Computed values

| Compound | Symmetry | System | Functional | Remark | Result |
|---|---|---|---|---|---|
| NbC | P-6m2 | - | DFT (r2SCAN) | - | lowest optical phonon at the zone centre (negative if imaginary) 461.8 cm⁻¹ |
| Cd3PBrI2 | Pm | -0.75% strain applied along the [010] axis | DSH | - | calculated band gap 2.8 eV |
| Gd2BiO2 | I4/mmm | - | hybrid DFT (HSE06) | - | volume 21 Å³/atom |
| Sr2ZnTe2F2 | P-4m2 | ε_biax = +3.6% in the (100) plane | DFT (r2SCAN) | - | calculated smallest direct gap 1.723 eV |
| ordered BaSe0.5S0.25Te0.25 | Pmmm | - | DFT (r2SCAN) | doubtful | mean electron mass 0.42 m_e |
| Mg3BN3 | P4/mmm | ε_biax = -1% in the (001) plane | DFT (PBEsol) | - | calculated smallest direct gap 0.493 eV |
| Co3Ag3O4 | R-3m | - | DFT (r2SCAN) | not the ground state | density of states within about 0.2 eV of the Fermi level 0.363 states/eV per atom; spin polarisation near the Fermi level -99.86 %; largest spin moment on one atom 2.220 μB |
| ordered KGe0.5Sn0.5Bi | P3m1 | - | DFT (r2SCAN) | without LO-TO splitting | top optical phonon 184 cm-1 |
| Sr2P | Pnnm | - | hybrid DFT (HSE06) | - | calculated band gap 0.0 eV |
| ordered Cu2FeSi0.5Ge0.5S4 | Pm | - | hybrid DFT (HSE06) | - | net moment 0.5 μB/atom |
| Ta6CN2 | P-31m | - | DFT (LDA) | - | volume 13 Å³/atom |
| CsKLi2ZrSe4 | P2 | - | PET-OMAD-S (machine-learned potential) | - | shear modulus (Hill average) 8.58 GPa; Young's modulus (Hill average) 21.59 GPa; highest zone-centre vibration of the computed cell 411.0 cm⁻¹; energy of mixing from Cs2Li2ZrSe4 and K2Li2ZrSe4 in the C222 structure 2.224 meV/atom; Poisson's ratio (Hill average) 0.258; longitudinal speed of sound in a polycrystal 2.670 km/s |